Compound  Symmetry  Method  Result
Nb₄Ni  Fmmm, No. 69  r²SCAN  longest Ni–neighbour distance in the first coordination sphere 2.899 angstrom
ordered Al₀.₇₅In₀.₂₅P₀.₇₅Sb₀.₂₅  Pmm2, No. 25  GFN1-xTB (tight binding)  polycrystalline P-wave velocity 5.396 km s⁻¹; transverse wave speed cT in a polycrystalline solid 2.723 km s⁻¹; elastic-constant Debye temperature TD 319.2 K
ScAgNiSn  F-43m, No. 216  GGA-PBEsol  lowest zone-center optical phonon frequency (negative if imaginary) 91.42 cm^-1; e-ph coupling constant 0.439; electron mean free path at 300 K 4.647 nm
ordered Na₀.₅Li₀.₅O  P6₃/mmc, No. 194  SevenNet-0 (machine-learned potential)  arithmetic mean of the Voigt and Reuss shear moduli 24.06 GPa; Young's modulus E in the Hill approximation 61.39 GPa; stiffness matrix element C11 90.27 GPa; stiffness matrix element C12 32.48 GPa; stiffness matrix element C13 26.13 GPa; stiffness matrix element C33 66.79 GPa